First-principles data

1. MnCuO2 (C2/c, no. 15): r2SCAN+U shear elastic modulus 44 GPa, E 120 GPa